When Ce substituting for Ba in rock-salt BaO (Fm-3m) (12.5% Ce) is calculated with r2SCAN (remark: doubtful: the moment doesn't fit the electron count, so bands are partly filled on this k-mesh), the net spin moment of the cell is 0.969 μB and the largest spin moment on one atom is 0.750 μB.